Simulation summary

Compound & Symmetry & Functional & Result \\
\hline
indium aluminum oxide InAlO$_3$ & Cm & MACE-MPA-0+D3(BJ) (machine-learned potential) & bulk modulus 166 GPa \\
ordered In$_{0.5}$Ga$_{0.5}$S & P3m1 & HSE06@PBE & calculated direct gap E$_g$,dir 1.833 eV \\